crystal & space group & case & method & remark & result \\
\hline
Ag$_{2}$CaLi$_{2}$P$_{2}$(10$\bar{1}$1) slab & R$\bar{3}$m, rhombohedral & 7.3-Å-thick slab & HSE12 & - & calculated lowest direct band-gap energy E$_{dir}$ 1.175 eV \\
CrGe$_{2}$(001) slab & Pnma, orthorhombic & 12.3-Å-thick slab & PET-OMat-S (machine-learned potential) & - & E$_{surf}$ 1.63 J/m² \\
Zr$_{3}$Fe$_{2}$Si$_{4}$ & C2/m, monoclinic & substitutional Hf on the Zr site ($\mathrm{Hf_{Zr}}$) (13-fold site), 1 out of 9 & HISS+SOC & - & electronic DOS in a window of about ±0.4 eV centered on the Fermi energy 0.281 states/eV per atom \\
SbVO$_{4}$(001) slab & P2$_{1}$/c, monoclinic & 5.2-Å-thick slab & HSE06 hybrid DFT & not the ground state; doubtful: this k-mesh is coarse for a metal & CBM depth below vacuum 4.50 eV \\